formula; space group; case; theory; remark; result
tetragonal TiAl8 (100); I4/mmm; slab thickness = 8.6 Å; LDA; -; surface formation energy 1.21 J/m²
HfRuNiZn; Pmmm; -; r2SCAN; -; "a-axis length 3.381 angstrom; cell length b 4.074 angstrom; unit-cell parameter c 4.145 angstrom"
trigonal VW3CN3; P3m1; N_i^{×}, 32-atom host supercell; r2SCAN+SOC; -; density of states within about 0.4 eV of the Fermi energy 0.313 states/eV per atom
RbZnP; P-6m2; Ge substituting for P, 1 in 12; HSE06; doubtful: it includes the strain energy of another functional's geometry; substitution energy 2.19 eV